r²SCAN run on a-InGaZnO (In:Ga:Zn = 3:2:1), O atom (bonded to 1 In, 1 Ga and 1 Zn; 3.99 Å from the defect) at interstitial H (charge +1; as a hydroxyl; nearest metals Zn at 2.4 Å, In at 2.5 Å, Zn at 2.5 Å, Ga at 2.6 Å and Zn at 2.7 Å) (remark: not checked against measurements; a learned potential made the glass; without the cell's charged background, about 0.2 eV higher per unit of positive charge; with the core hole its sign may differ) finished: ΔE_B(O 1s, initial state) with respect to the pristine-film O average = -0.15 eV, initial-state O 1s core-level binding energy shift relative to the same atom in the defect-free structure = 0.05 eV
r²SCAN run on amorphous-phase Ga₂O₃, O atom (neighbours Ga at 1.90 Å (which has 4 O), Ga at 1.93 Å (4 O), Ga at 1.96 Å (5 O); 2.3 Å from the defect) at an O vacancy holding one H (charge +1; as H on metal; the missing O was bonded to 3 Ga; nearest metals Ga at 1.9 Å, Ga at 1.9 Å, Ga at 2.2 Å, Ga at 3.2 Å and Ga at 3.4 Å) (remark: not checked against measurements; a learned potential made the glass; without the cell's charged background, about 0.2 eV higher per unit of positive charge; with the core hole its sign may differ) finished: ΔE_B(O 1s, initial state) with respect to the pristine-film O average = 0.62 eV, initial-state O 1s core-level binding energy shift relative to the same atom in the defect-free structure = 0.96 eV
r²SCAN run on amorphous oxide of Ga and Zn in the atomic ratio 1:1, O atom (bonded to 1 Ga and 2 Zn; 3.11 Å from the defect) at an O vacancy holding one H (charge +1; as H on metal; the missing O was bonded to 1 Ga and 2 Zn; nearest metals Ga at 1.7 Å, Zn at 2.0 Å, Zn at 2.2 Å, Zn at 2.9 Å and Zn at 3.8 Å) (remark: not checked against measurements; a learned potential made the glass; without the cell's charged background, about 0.2 eV higher per unit of positive charge; with the core hole its sign may differ) finished: ΔE_B(O 1s, initial state) with respect to the pristine-film O average = -0.46 eV, initial-state O 1s core-level binding energy shift relative to the same atom in the defect-free structure = 0.29 eV
r²SCAN run on amorphous In-Ga oxide (In:Ga = 1:2), O atom (bonded to 1 In and 3 Ga; 2.89 Å from the defect) at an O vacancy (charge 0; the missing O was bonded to 3 Ga; nearest metals Ga at 1.5 Å, Ga at 1.5 Å, Ga at 2.4 Å, Ga at 3.0 Å and Ga at 3.0 Å) (remark: not checked against measurements; a learned potential made the glass; with the core hole its sign may differ) finished: ΔE_B(O 1s, initial state) with respect to the pristine-film O average = 0.71 eV, initial-state O 1s core-level binding energy shift relative to the same atom in the defect-free structure = -0.04 eV
r²SCAN run on amorphous oxide of In and Zn in the atomic ratio 2:1, O atom (bonded to 2 In and 1 Zn; to 3 In and 1 Zn without the defect; 3.92 Å from the defect) at interstitial H (charge +1; as a hydroxyl; nearest metals Zn at 2.3 Å, Zn at 2.4 Å, In at 2.7 Å, Zn at 2.9 Å and In at 2.9 Å) (remark: not checked against measurements; a learned potential made the glass; without the cell's charged background, about 0.2 eV higher per unit of positive charge; with the core hole its sign may differ) finished: ΔE_B(O 1s, initial state) with respect to the pristine-film O average = 0.31 eV, initial-state O 1s core-level binding energy shift relative to the same atom in the defect-free structure = 0.01 eV
r²SCAN run on amorphous In-Ga-Zn oxide (In:Ga:Zn = 4:1:1), O atom (bonded to 3 In; 2.63 Å from the defect) at an O vacancy holding one H (charge -1; as H on metal; the missing O was bonded to 1 In and 2 Ga; nearest metals Ga at 1.6 Å, In at 1.7 Å, Ga at 2.1 Å, In at 3.5 Å and In at 3.6 Å) (remark: not checked against measurements; a learned potential made the glass; it may ionize in a larger cell; metals trap two of the electrons, and in HSE06 such forms are almost never as stable as charge +1; without the cell's charged background, about 0.2 eV higher per unit of positive charge; with the core hole its sign may differ) finished: ΔE_B(O 1s, initial state) with respect to the pristine-film O average = 0.17 eV, initial-state O 1s core-level binding energy shift relative to the same atom in the defect-free structure = 0.02 eV
r²SCAN run on amorphous Ga-Zn oxide (Ga:Zn = 1:2), O atom (bonded to 4 Zn; 3.37 Å from the defect) at an O vacancy with one H 3.9 Å away (charge -1; as H on metal; the missing O was bonded to 4 Zn; the metals nearest to the vacant site are Zn at 1.6 Å, Zn at 1.8 Å, Zn at 1.9 Å, Zn at 2.1 Å and Zn at 2.9 Å) (remark: not checked against measurements; a learned potential made the glass; it may ionize in a larger cell; metals trap two of the electrons, and in HSE06 such forms are almost never as stable as charge +1; without the cell's charged background, about 0.2 eV higher per unit of positive charge; with the core hole its sign may differ) finished: ΔE_B(O 1s, initial state) with respect to the pristine-film O average = -0.17 eV, initial-state O 1s core-level binding energy shift relative to the same atom in the defect-free structure = 0.02 eV
r²SCAN run on amorphous oxide of Ga and Zn in the atomic ratio 5:1, O atom (bonded to 2 Ga and 2 Zn; 3.89 Å from the defect) at an O vacancy (charge 0; the missing O was bonded to 3 Ga; nearest metals Ga at 1.5 Å, Ga at 1.6 Å, Ga at 2.3 Å, Ga at 3.4 Å and Ga at 3.4 Å) (remark: not checked against measurements; a learned potential made the glass; with the core hole its sign may differ) finished: ΔE_B(O 1s, initial state) with respect to the pristine-film O average = 0.67 eV, initial-state O 1s core-level binding energy shift relative to the same atom in the defect-free structure = 0.32 eV